DFT results

* c-In<sub>2</sub>O<sub>3</sub>, molybdenum-oxygen pair (Mo<sub>In</sub>–O<sub>i</sub>), C1 geometry, q = +1: HSE06 at r2SCAN's lattice O-Mo bond distance at the defect site 1.765 Å
* clean (0001) surface of hexagonal La<sub>2</sub>O<sub>3</sub>, O atom (bonded to Mo, and to La of the surface; one of 2 alike) of intact adsorbed MoO2Cl2, adsorption density 0.83 nm⁻²: r2SCAN+rVV10 bond length d(O-Mo) 1.72 Å, length of the O-La bond to the substrate 2.61 Å, vertical distance above the highest heavy atom of the adsorbate-free surface 2.0 Å